DFT results

- oxidative addition MoCl4(g) + NH3(g) → MoH(NH2)Cl4(g): ωB97X-D3(BJ) entropy of activation at 298 K and 1 bar relative to the separated reactants on the triplet path -146.6 J/(mol K), ZPE term in the triplet-channel enthalpy barrier referenced to infinitely separated reactants -1.2 kJ mol⁻¹
- gas-phase reaction ZnH(OiPr) → ZnH2 + Me2CO: CCSD(T)//PBE0-D3(BJ) (remark: not checked against measurements) ΔH‡ (298 K), one step 131.0 kJ mol⁻¹
- a Ga vacancy near the interface of pseudomorphic Al0.5Ga0.5N on GaN(0001), 6.0 Å into the Al0.5Ga0.5N from interface 2, the N face, (000-1), of GaN against Al0.5Ga0.5N, at a site bonded to 4 N, Fermi level at the VBM of GaN, against α-Ga: DFT-r2SCAN (remark: one site in one model; not checked against measurements) formation energy (q = 0) 7.42 eV, formation energy (q = -1) 8.13 eV, formation energy (q = -2) 9.26 eV
- monoclinic hafnium(IV) oxide (HfO2) (P21/c), baddeleyite-type, a < b < c setting, β = 100°, uniaxial strain ⊥ (100), no lateral cell relaxation: DFT-r2SCAN (remark: past the first instability in r2SCAN) volume strain εV in tension at ε = 12% 12.0 %, volume strain εV in tension at ε = 12.4% 12.4 %
- one Na atom on a free-standing 1H-WS2 sheet with a WS3 vacancy complex cut from the top side, three S neighbours of the missing W being absent, adsorbed from above: r2SCAN+rVV10 (remark: this method missed its lab check) out-of-plane position relative to the sheet centre plane 2.51 Å
- reduced-density amorphous InGaZnO4 (ρ = 5.53 g cm⁻³), In atom (with a share of the trapped electrons; neighbours O at 2.12, 2.18, 2.25 and 2.41 Å; nearest metal In at 2.84 Å; 1.97 Å from the defect) at an O vacancy holding one H (charge -1; as H on metal; the missing O was bonded to 4 In; nearest metals In at 1.9 Å, In at 2.0 Å, In at 2.5 Å, In at 2.7 Å and Ga at 3.6 Å): HSE06 on r2SCAN geometries (remark: such values missed their lab check, which had only other elements; a learned potential made the glass; metals trap two of the electrons, and in HSE06 such forms are almost never as stable as charge +1; includes a lasting rearrangement of the glass) C_Q (e²qQ/h) of ¹¹⁵In -279 MHz, asymmetry ηQ of the quadrupole coupling tensor 0.86
- layer of atomic H on the Al-terminated θ-CuAl2(001) surface, 9.6 H/nm²: rev-vdW-DF2 (remark: this method missed its lab check on pure metals) mean adsorption energy per H atom (H taken from gaseous ½ H2, negative if exothermic) -0.08 eV
- electron-induced loss of a singly charged hydrogen cation from gas-phase WH6 leaving neutral WH5 and 2 free electrons: CCSD(T)//ωB97X-D3(BJ) (remark: not checked against measurements) 0 K thermochemical limit for the reaction 16.36 eV
- amorphous Ga-Zn oxide (Ga:Zn = 1:5), O atom (bonded to 1 Ga and 2 Zn; 3.79 Å from the defect) at an O vacancy holding two H (charge 0; as two H on metals; the missing O was bonded to 4 Zn; nearest metals Zn at 1.7 Å, Zn at 1.8 Å, Zn at 2.8 Å, Zn at 2.9 Å and Zn at 3.7 Å): DFT-r2SCAN (remark: such values missed their lab check; a learned potential made the glass) ¹⁷O NMR quadrupolar coupling parameter C_Q 5.63 MHz, asymmetry ηQ of the quadrupole coupling tensor 0.52
- gaseous InF2I, name: difluoroiodoindium: binary-encounter-Bethe (BEB) theory on Hartree-Fock orbitals with an ωB97M-V threshold (remark: not checked against measurements) electron-impact TICS at 100 eV 9.48 Å², electron-impact TICS at 200 eV 8.00 Å², electron-impact TICS at 500 eV 5.03 Å², electron-impact TICS at 1000 eV 3.16 Å²
- orthorhombic Rb5Cd2Tl11 (Amm2), r2SCAN-optimized geometry with lattice parameters a < c < b: r2SCAN + Boltzmann transport with a constant mean free path (remark: this method missed its lab check; may not be converged; so anisotropic that a polycrystal's value can lie far from the mean; numerically unsure, as it hardly conducts in one direction) ordinary Hall coefficient R0 at 295 K in a weak field parallel to a (negative for electron-like carriers) 125 ×10⁻¹⁰ m³/C, ordinary RH at 295 K (H ∥ b, low-field limit, negative if electron-like) 59.0 ×10⁻¹⁰ m³/C, normal Hall coefficient at 295 K in a weak magnetic field parallel to c (negative for n-type conduction) 78.5 ×10⁻¹⁰ m³/C, directional mean of the ordinary Hall coefficient for ωcτ ≪ 1 at 295 K (RH < 0 for electrons) 87.6 ×10⁻¹⁰ m³/C
- Al2O3 on (0001) Al0.25Ga0.75N, O atom (bonded to 3 Al at 1.72 to 1.93 Å; 3.0 Å from the defect's centre; 5.4 Å into the amorphous Al2O3 from the interface at the Ga face (0001) of Al0.25Ga0.75N) at an O vacancy (charge +2; 4.8 Å into the amorphous Al2O3 from the interface at the Ga face (0001) of Al0.25Ga0.75N) in a stack: DFT-HSE06 (remark: one small model of the interface; the glass has partly ordered; includes a wider rearrangement of the stack) ground-state IAO charge of O -0.88 e
- cubic elemental silicon (Si) (Fd-3m), H_i at the (111) ESF, net charge +1 e: PBEsol on rescaled r2SCAN geometries (VASP) (remark: not checked against measurements) E_seg at the lowest-energy site in or beside the fault (negative means bound) -0.051 eV
- a free-standing (001) film of 6 cation layers cut from tetragonal (P42/nmc) Hf0.5Zr0.5O2, indexed on a 3.6 × 3.6 × 5.2 Å cell, Hf and Zr in alternate planes, 2×1 cell, bare: r2SCAN+rVV10 (remark: not checked against measurements; it may have no barrier to the lower form; only metastable) mean effective coordination number CN_eff for cation plane 1 from the top surface and its counterpart from the bottom surface 4.7, mean effective coordination number CN_eff for cation plane 2 from the top surface and its counterpart from the bottom surface 5.8, mean effective coordination number CN_eff for cation plane 3 from the top surface and its counterpart from the bottom surface 6.3
- uncovered (111) face of CoSi2 with a terminal silicon–cobalt–silicon trilayer, N atom (bonded to N) of intact adsorbed N2, coverage = 0.91/nm2: r2SCAN on r2SCAN+rVV10 geometries Bader effective charge of nitrogen in the ground state 0.29 e, Bader charge on core-ionised N, counting the hole's positive charge -0.59 e, ΔN_Bader of the adsorbate (core-hole state minus ground state, overestimates charge transfer) 0.99
- tetragonal (P42/nmc) phase of Hf0.5Zr0.5O2 doped with Tm on 18.8% of cation sites, with 4.69% of the O sites vacant for charge compensation, zero stress, one Hf13Zr13Tm6O61 special quasirandom structure (SQS): DFT-HSE06 (remark: not checked against measurements; the tetragonal cell is distorted, and is tetragonal only on average; nearer to cubic than to tetragonal) orientationally averaged ε∞ 4.43